formula & case & theory & remark & electron energy at the peak of the ionization cross section [eV] \\
\hline
gaseous P(OMe)3 & name: trimethoxyphosphine & binary-encounter-Bethe (BEB) theory on G0W0 levels//ωB97X-D3(BJ) & not checked against measurements & 81 \\
gaseous NMe2 & name: dimethylaminyl radical & binary-encounter-Bethe (BEB) theory on G0W0 levels//ωB97X-D3(BJ) & not checked against measurements & 76 \\
gaseous MgEt(NH2) & name: amido(ethyl)magnesium & binary-encounter-Bethe (BEB) theory on G0W0 levels//ωB97X-D3(BJ) & not checked against measurements & 66 \\
gaseous SnH3(NCO) & name: trihydrido(isocyanato)tin & binary-encounter-Bethe (BEB) theory on G0W0 levels//ωB97X-D3(BJ) & not checked against measurements & 74 \\